First-principles data

amorphous oxide of Ga and Zn in the atomic ratio 5:1, O atom (bonded to 2 Ga and 1 Zn; 3.31 Å from the defect) at interstitial H (charge -1; as H on metal; nearest metals Ga at 1.6 Å, Zn at 1.9 Å, Ga at 3.0 Å, Ga at 3.2 Å and Ga at 3.2 Å) by HSE06 on r²SCAN geometries (remark: such values missed their lab check; a learned potential made the glass; usually not the lowest form at this charge) => quadrupole coupling C_Q of ¹⁷O 5.87 MHz
amorphous-phase Ga2O3, O atom (bonded to 3 Ga; 2.32 Å from the defect) at an O vacancy holding one H (charge -1; as H on metal; the missing O was bonded to 3 Ga; nearest metals Ga at 1.7 Å, Ga at 1.7 Å, Ga at 2.0 Å, Ga at 3.3 Å and Ga at 3.3 Å) by r²SCAN (remark: such values missed their lab check; a learned potential made the glass; metals trap two of the electrons) => quadrupole coupling C_Q of ¹⁷O 6.46 MHz, field-gradient asymmetry η 0.76
amorphous phase of In-Ga-Zn-O with 3:2:1 cation stoichiometry, O atom (bonded to 2 In and 1 Ga; 3.97 Å from the defect) at interstitial H (charge +1; as a hydroxyl; nearest metals Ga at 2.2 Å, Ga at 2.4 Å, Zn at 2.5 Å, In at 3.0 Å and In at 3.0 Å) by HSE06 on r²SCAN geometries (remark: such values missed their lab check; a learned potential made the glass) => quadrupole coupling C_Q of ¹⁷O 5.32 MHz
amorphous-phase In2O3, O atom (bonded to 4 In; 2.56 Å from the defect) at interstitial H (charge -1; as H on metal; nearest metals In at 2.0 Å, In at 2.1 Å, In at 2.4 Å, In at 2.8 Å and In at 3.3 Å) by r²SCAN (remark: such values missed their lab check; a learned potential made the glass; usually not the lowest form at this charge) => quadrupole coupling C_Q of ¹⁷O 2.23 MHz, field-gradient asymmetry η 0.51
amorphous oxide of In and Zn in the atomic ratio 1:1, O atom (bonded to 4 Zn; 3.52 Å from the defect) at an O vacancy (charge +2; the missing O was bonded to 1 In and 3 Zn; nearest metals In at 1.9 Å, Zn at 2.2 Å, Zn at 2.6 Å, Zn at 3.0 Å and Zn at 3.3 Å) by LAK on r²SCAN geometries (remark: such values missed their lab check; a learned potential made the glass; includes a lasting rearrangement of the glass) => quadrupole coupling C_Q of ¹⁷O 2.22 MHz
amorphous In-Ga-Zn oxide (In:Ga:Zn = 2:1:2), O atom (bonded to 1 In, 1 Ga and 2 Zn; 3.31 Å from the defect) at an O vacancy with one H 3.5 Å away (charge -1; as H on metal; the missing O was bonded to 2 In and 1 Zn; the metals nearest to the vacant site are In at 1.6 Å, Zn at 1.7 Å, Zn at 1.8 Å, In at 3.6 Å and Zn at 4.0 Å) by LAK on r²SCAN geometries (remark: such values missed their lab check; a learned potential made the glass; metals trap two of the electrons, and in HSE06 such forms are almost never as stable as charge +1) => quadrupole coupling C_Q of ¹⁷O 2.25 MHz
amorphous phase of In-Ga-Zn-O with 1:2:1 cation stoichiometry, O atom (bonded to 1 In, 1 Ga and 1 Zn; 3.72 Å from the defect) at interstitial H (charge +1; as a hydroxyl; nearest metals Ga at 2.4 Å, Ga at 2.5 Å, Zn at 2.9 Å, In at 3.1 Å and Ga at 3.2 Å) by LAK on r²SCAN geometries (remark: such values missed their lab check; a learned potential made the glass) => quadrupole coupling C_Q of ¹⁷O 5.71 MHz
amorphous phase of In-Ga-Zn-O with 5:1:3 cation stoichiometry, O atom (bonded to 4 In at 2.06 to 2.36 Å), defect-free, quenched sample 6 by r²SCAN (remark: such values missed their lab check; a learned potential made the glass) => quadrupole coupling C_Q of ¹⁷O 1.55 MHz, field-gradient asymmetry η 0.80
amorphous oxide of In and Ga in the atomic ratio 1:5, O atom (bonded to 1 In and 2 Ga; 3.34 Å from the defect) at an O vacancy (charge +2; the missing O was bonded to 3 Ga; nearest metals Ga at 1.9 Å, Ga at 2.2 Å, Ga at 2.8 Å, Ga at 3.0 Å and Ga at 3.3 Å) by LAK on r²SCAN geometries (remark: such values missed their lab check; a learned potential made the glass; includes a lasting rearrangement of the glass; the sign means little, as η is near 1) => quadrupole coupling C_Q of ¹⁷O -3.71 MHz
amorphous oxide of In and Ga in the atomic ratio 3:1, O atom (bonded to 4 In; 3.51 Å from the defect) at an O vacancy with one H 3.7 Å away (charge -1; as H on metal; the missing O was bonded to 2 In and 1 Ga; the metals nearest to the vacant site are In at 2.0 Å, In at 2.0 Å, In at 3.4 Å, In at 3.4 Å and In at 3.5 Å) by LAK on r²SCAN geometries (remark: such values missed their lab check; a learned potential made the glass; metals trap two of the electrons, and in HSE06 such forms are almost never as stable as charge +1) => quadrupole coupling C_Q of ¹⁷O 1.12 MHz
amorphous oxide of Ga and Zn in the atomic ratio 2:1, O atom (bonded to 2 Ga and 1 Zn at 1.82 to 1.92 Å), defect-free, quenched sample 4 by HSE06 on r²SCAN geometries (remark: such values missed their lab check; a learned potential made the glass) => quadrupole coupling C_Q of ¹⁷O 4.66 MHz
amorphous phase of In-Ga-Zn-O with 1:1:2 cation stoichiometry, O atom (bonded to 1 In and 2 Ga; 2.87 Å from the defect) at interstitial H (charge +1; as a hydroxyl; nearest metals In at 2.7 Å, In at 2.8 Å, Zn at 2.9 Å, Zn at 2.9 Å and Ga at 3.1 Å) by HSE06 on r²SCAN geometries (remark: such values missed their lab check; a learned potential made the glass) => quadrupole coupling C_Q of ¹⁷O 6.43 MHz
amorphous oxide of In and Ga in the atomic ratio 1:1, O atom (bonded to 2 In and 1 Ga at 1.83 to 2.18 Å), defect-free, quenched sample 7 by r²SCAN (remark: such values missed their lab check; a learned potential made the glass) => quadrupole coupling C_Q of ¹⁷O 2.98 MHz, field-gradient asymmetry η 0.39
amorphous phase of In-Ga-Zn-O with 5:1:6 cation stoichiometry, O atom (bonded to 2 In and 2 Zn; 3.17 Å from the defect) at an O vacancy holding one H (charge +1; as H on metal; the missing O was bonded to 2 In and 2 Zn; nearest metals Zn at 1.7 Å, In at 2.0 Å, In at 2.6 Å, Zn at 2.8 Å and Zn at 3.0 Å) by r²SCAN (remark: such values missed their lab check; a learned potential made the glass) => quadrupole coupling C_Q of ¹⁷O -1.91 MHz, field-gradient asymmetry η 0.30
amorphous In-Ga oxide (In:Ga = 2:1), O atom (bonded to 2 In and 1 Ga; 3.12 Å from the defect) at interstitial H (charge -1; as H on metal; nearest metals In at 1.9 Å, In at 2.3 Å, Ga at 3.0 Å, Ga at 3.1 Å and In at 3.2 Å) by HSE06 on r²SCAN geometries (remark: such values missed their lab check; a learned potential made the glass; usually not the lowest form at this charge) => quadrupole coupling C_Q of ¹⁷O 5.17 MHz
amorphous oxide of In and Zn in the atomic ratio 5:1, O atom (bonded to 2 In and 2 Zn; 3.63 Å from the defect) at interstitial H (charge +1; as a hydroxyl; nearest metals In at 2.6 Å, In at 2.7 Å, In at 2.8 Å, In at 2.9 Å and In at 3.1 Å) by HSE06 on r²SCAN geometries (remark: such values missed their lab check; a learned potential made the glass) => quadrupole coupling C_Q of ¹⁷O 2.24 MHz
amorphous phase of In-Ga-Zn-O with 1:1:4 cation stoichiometry, O atom (bonded to 1 In, 1 Ga and 1 Zn; 2.80 Å from the defect) at an O vacancy with one H 4.2 Å away (charge -1; as H on metal; the missing O was bonded to 1 In and 3 Zn; the metals nearest to the vacant site are Ga at 1.5 Å, In at 1.8 Å, Zn at 2.5 Å, Zn at 2.6 Å and Zn at 3.3 Å) by LAK on r²SCAN geometries (remark: such values missed their lab check; a learned potential made the glass; metals trap two of the electrons, and in HSE06 such forms are almost never as stable as charge +1) => quadrupole coupling C_Q of ¹⁷O 4.73 MHz
amorphous In-Ga-Zn oxide (In:Ga:Zn = 2:3:1), O atom (bonded to 1 In, 1 Ga and 1 Zn at 1.87 to 2.14 Å), defect-free, quenched sample 8 by HSE06 on r²SCAN geometries (remark: such values missed their lab check; a learned potential made the glass) => quadrupole coupling C_Q of ¹⁷O 3.34 MHz
amorphous phase of In-Ga-Zn-O with 3:1:1 cation stoichiometry, O atom (neighbours In at 2.20 Å (which has 6 O), In at 2.25 Å (6 O), In at 2.34 Å (6 O), In at 2.44 Å (4 O); 3.35 Å from the defect) at an O vacancy holding one H (charge -1; as H on metal; the missing O was bonded to 4 In; nearest metals In at 2.2 Å, In at 2.3 Å, In at 2.5 Å, In at 2.6 Å and Ga at 3.5 Å) by r²SCAN (remark: such values missed their lab check; a learned potential made the glass; it may ionize in a larger cell; metals trap two of the electrons, and in HSE06 such forms are almost never as stable as charge +1; the sign means little, as η is near 1) => quadrupole coupling C_Q of ¹⁷O 2.50 MHz, field-gradient asymmetry η 0.82
amorphous oxide of In and Zn in the atomic ratio 1:3, O atom (bonded to 4 Zn at 1.89 to 2.21 Å), defect-free, quenched sample 6 by HSE06 on r²SCAN geometries (remark: such values missed their lab check; a learned potential made the glass) => quadrupole coupling C_Q of ¹⁷O 3.20 MHz
amorphous In-Ga-Zn oxide (In:Ga:Zn = 1:3:6), O atom (bonded to 1 Ga and 2 Zn; to 1 Ga and 3 Zn without the defect; 1.76 Å from the defect) at interstitial H (charge +1; as a hydroxyl; nearest metals Zn at 2.2 Å, Zn at 2.4 Å, Ga at 2.4 Å, In at 2.7 Å and Zn at 2.8 Å) by LAK on r²SCAN geometries (remark: such values missed their lab check; a learned potential made the glass) => quadrupole coupling C_Q of ¹⁷O 3.00 MHz
amorphous-phase InGaZnO4, O atom (bonded to 2 In and 1 Zn; 2.83 Å from the defect) at an O vacancy holding one H (charge -1; as H on metal; the missing O was bonded to 2 In, 1 Ga and 1 Zn; nearest metals In at 1.8 Å, Zn at 1.9 Å, Ga at 2.3 Å, In at 2.6 Å and Zn at 3.0 Å) by r²SCAN (remark: such values missed their lab check; a learned potential made the glass; it may ionize in a larger cell; metals trap two of the electrons, and in HSE06 such forms are almost never as stable as charge +1) => quadrupole coupling C_Q of ¹⁷O 4.97 MHz, field-gradient asymmetry η 0.54
amorphous Ga-Zn oxide (Ga:Zn = 1:5), O atom (bonded to 1 Ga and 3 Zn; 2.99 Å from the defect) at interstitial H (charge -1; as H on metal; nearest metals Zn at 1.6 Å, Zn at 1.8 Å, Zn at 3.1 Å, Zn at 3.2 Å and Ga at 3.3 Å) by LAK on r²SCAN geometries (remark: such values missed their lab check; a learned potential made the glass; usually not the lowest form at this charge) => quadrupole coupling C_Q of ¹⁷O 2.43 MHz
amorphous phase of In-Ga-Zn-O with 1:4:1 cation stoichiometry, O atom (bonded to 2 Ga and 1 Zn; to 1 In, 2 Ga and 1 Zn without the defect; 3.51 Å from the defect) at interstitial H (charge -1; as a hydroxyl; nearest metals Ga at 2.5 Å, Zn at 2.5 Å, Ga at 2.5 Å, Ga at 2.5 Å and Ga at 2.7 Å) by LAK on r²SCAN geometries (remark: such values missed their lab check; a learned potential made the glass; metals trap two of the electrons, and in HSE06 such forms are almost never as stable as charge +1; includes a lasting rearrangement of the glass) => quadrupole coupling C_Q of ¹⁷O 4.36 MHz
amorphous In-Ga-Zn oxide (In:Ga:Zn = 2:1:3), O atom (bonded to 2 In and 2 Zn; 2.88 Å from the defect) at an O vacancy holding one H (charge -1; as H on metal; the missing O was bonded to 1 In, 1 Ga and 1 Zn; nearest metals Zn at 1.7 Å, Ga at 1.7 Å, In at 2.3 Å, In at 2.8 Å and Zn at 3.2 Å) by LAK on r²SCAN geometries (remark: such values missed their lab check; a learned potential made the glass; it may ionize in a larger cell; metals trap two of the electrons, and in HSE06 such forms are almost never as stable as charge +1; the sign means little, as η is near 1) => quadrupole coupling C_Q of ¹⁷O -2.37 MHz
amorphous phase of In-Ga-Zn-O with 10:1:1 cation stoichiometry, O atom (bonded to 2 In and 1 Ga; 2.91 Å from the defect) at an O vacancy holding one H (charge -1; as H on metal; the missing O was bonded to 3 In; nearest metals In at 1.8 Å, In at 2.2 Å, In at 2.2 Å, In at 2.9 Å and In at 3.6 Å) by LAK on r²SCAN geometries (remark: such values missed their lab check; a learned potential made the glass; it may ionize in a larger cell; metals trap two of the electrons, and in HSE06 such forms are almost never as stable as charge +1) => quadrupole coupling C_Q of ¹⁷O 3.85 MHz
amorphous phase of In-Ga-Zn-O with 1:3:2 cation stoichiometry, O atom (bonded to 2 Ga and 1 Zn; 4.00 Å from the defect) at an O vacancy holding two H (charge 0; as two H on metals; the missing O was bonded to 1 Ga and 3 Zn; nearest metals Zn at 1.7 Å, Zn at 2.0 Å, Ga at 2.3 Å, Zn at 2.9 Å and Ga at 3.2 Å) by HSE06 on r²SCAN geometries (remark: such values missed their lab check; a learned potential made the glass) => quadrupole coupling C_Q of ¹⁷O 6.09 MHz
amorphous In-Zn oxide (In:Zn = 1:5), O atom (bonded to 1 In and 3 Zn at 1.94 to 2.16 Å), defect-free, quenched sample 4 by r²SCAN (remark: such values missed their lab check; a learned potential made the glass) => quadrupole coupling C_Q of ¹⁷O -2.68 MHz, field-gradient asymmetry η 0.56
amorphous oxide of Ga and Zn in the atomic ratio 1:2, O atom (bonded to 2 Ga and 1 Zn; 2.88 Å from the defect) at an O vacancy (charge 0; the missing O was bonded to 3 Ga and 1 Zn; nearest metals Ga at 1.6 Å, Ga at 1.7 Å, Ga at 2.1 Å, Zn at 2.4 Å and Ga at 3.1 Å) by r²SCAN (remark: such values missed their lab check; a learned potential made the glass) => quadrupole coupling C_Q of ¹⁷O 5.54 MHz, field-gradient asymmetry η 0.38
amorphous phase of In-Ga-Zn-O with 3:1:2 cation stoichiometry, O atom (bonded to 3 In and 1 Zn; 3.78 Å from the defect) at an O vacancy (charge 0; the missing O was bonded to 3 In and 1 Ga; nearest metals In at 1.9 Å, In at 2.1 Å, In at 2.3 Å, Ga at 2.9 Å and Zn at 3.3 Å) by LAK on r²SCAN geometries (remark: such values missed their lab check; a learned potential made the glass) => quadrupole coupling C_Q of ¹⁷O 3.10 MHz
amorphous oxide of In and Ga in the atomic ratio 1:2, O atom (bonded to 3 Ga; 2.58 Å from the defect) at an O vacancy holding two H (charge 0; as two H on metals; the missing O was bonded to 2 Ga; nearest metals Ga at 1.7 Å, Ga at 1.9 Å, Ga at 2.6 Å, In at 3.4 Å and In at 3.5 Å) by LAK on r²SCAN geometries (remark: such values missed their lab check; a learned potential made the glass; includes a lasting rearrangement of the glass) => quadrupole coupling C_Q of ¹⁷O 4.39 MHz
amorphous Ga-Zn oxide (Ga:Zn = 1:1), O atom (bonded to 1 Ga and 2 Zn; 2.90 Å from the defect) at an O vacancy (charge 0; the missing O was bonded to 1 Ga and 2 Zn; nearest metals Ga at 1.5 Å, Zn at 1.8 Å, Zn at 2.1 Å, Ga at 2.8 Å and Ga at 3.3 Å) by r²SCAN (remark: such values missed their lab check; a learned potential made the glass; the sign means little, as η is near 1) => quadrupole coupling C_Q of ¹⁷O 5.20 MHz, field-gradient asymmetry η 0.91